- w-aluminum nitride, C(N)–Zn(Al) center, charge 0, atom: Al with 3 N at 1.87 to 1.92 Å and 1 C at 1.94 Å, 1.9 Å from the defect: DFT (r2SCAN) (remark: the ground state's spin is unsure) ground-state Bader charge of Al 2.39 e, Al Bader charge variation ΔQ with respect to the perfect lattice -0.02 e
- hafnium diboride (HfB2) (P6/mmm), aluminum diffusion by exchange with a vacancy, substituting for Hf, as a complex with a vacant Hf site: DFT (r2SCAN) net atomic charge of Al from Bader analysis, lowest-energy state 2.35 e, μ(Al) in the lowest-energy state 0 μ_B, defect relaxation volume in the ground state -6.7 Å^3, shortest Al-B distance in the lowest-energy state 2.39 Å
- clean RuAl(110) surface, surface Al atom (bonded to 6 Ru and 2 Al, and to C and Pt of the adsorbate; 0.2 Å above the adsorbate-free surface's top heavy atom) beside intact adsorbed Pt(MeCp)Me3, surface coverage 1.00 nm⁻²: r2SCAN on r2SCAN+rVV10 geometries (remark: partly dissociated, with a bond stretched by over 18%; at best metastable, as a reacted form is lower) Bader charge on Al in the ground state 1.95 e, net Bader charge of the core-ionized aluminum atom, core-hole charge included 0.65 e
- m-hafnium oxide, Al(Hf)–Lu(Hf) center, charge -2, atom: Al with 6 O at 1.86 to 2.11 Å, part of the defect: DFT (r2SCAN) ground-state Bader charge of Al 2.53 e
- bare α-Al2O3 (1-102) substrate, surface Al atom (bonded to 5 O, and to O of the adsorbate; 0.1 Å below the adsorbate-free surface's top heavy atom; one of 2 alike) beside intact adsorbed acetic acid, surface coverage 0.82 nm⁻²: r2SCAN on r2SCAN+rVV10 geometries (remark: at best metastable, as a reacted form is lower) Bader charge on Al in the ground state 2.52 e, net Bader charge of the core-ionized aluminum atom, core-hole charge included 2.96 e, difference between the highest and lowest initial-state Al 2p3/2 shifts of like atoms 0.29 eV
- monoclinic-phase HfO2(001) capacitor with Ti3AlC(001) electrodes, Al atom (bonded to 1 F at 1.90 Å and 8 Ti at 2.65 to 3.16 Å; bonded to the added F; 4.1 Å into the electrode from the electrode's outer plane) at interstitial F (4.1 Å into the electrode from the electrode's outer plane) in a stack: DFT (r2SCAN) (remark: one small model of the interface; the stack's own moments are left out) Bader charge on Al in the ground state -0.75 e
- zinc-blende aluminum arsenide, Te(As)–V(As) center, charge 0, atom: Al with 2 As at 2.48 to 2.49 Å, 1 Al at 2.72 Å and 1 Te at 3.10 Å, 2.0 Å from the defect: DFT (r2SCAN) (remark: leaves out electrons in basins with no nucleus) ground-state Bader charge of Al 1.03 e, Al Bader charge variation ΔQ with respect to the perfect lattice -0.96 e
- rhombohedral lanthanum aluminate (R-3c), F(O)–N(O) center, net charge 0 e: DFT (r2SCAN) net atomic charge from Bader analysis for one Al atom 3.1 Å from the center of the defect 2.52 e, net atomic charge from Bader analysis for one O atom 3.4 Å from the center of the defect -1.56 e, average partial charge from Bader analysis of 2 lanthanum atoms 3.5 Å away from the defect center 2.10 e, net atomic charge from Bader analysis for one La atom 3.6 Å from the center of the defect 2.16 e, net atomic charge from Bader analysis for one O atom 3.7 Å from the center of the defect -1.56 e, net atomic charge from Bader analysis for one O atom 3.9 Å from the center of the defect -1.56 e
- bare Al(111), surface Al atom (bonded to H and 8 Al; 0.3 Å above the adsorbate-free surface's top heavy atom) beside the adsorbed product of the step SiH4 → SiH3* + H*, coverage 0.91 per nm²: r2SCAN on r2SCAN+rVV10 geometries (remark: the product may have lower forms) Bader charge on Al in the ground state 0.84 e, net Bader charge of the core-ionized aluminum atom, core-hole charge included -0.53 e
- TiN(111) with a full NH adlayer extending the nitrogen sublattice, Al atom (bonded to 2 C and Cl, and to N of the surface) of intact adsorbed AlMe2Cl, surface coverage 1.08 nm⁻²: r2SCAN on r2SCAN+rVV10 geometries (remark: an idealized termination; a bond of the surface opens) Bader charge on Al in the ground state 2.33 e, net Bader charge of the core-ionized aluminum atom, core-hole charge included 2.43 e, increase in the adsorbate's Bader electron population with the core hole (an overestimate of the charge transfer) 0.41
- cubic Y2O3 (Ia-3), Al on Y's site next to a vacancy of O, charge 0, on the Y site with 6 O at 2.25 to 2.33 Å, atom: Al with 3 O at 1.84 to 1.89 Å, part of the defect: DFT (r2SCAN) ground-state Bader charge of Al 1.41 e